BaC₂N₂S₂ [C2/c]
functional: DFT-PBEsol
average nearest-neighbor distance around Ba (CN = 4): 2.792 Å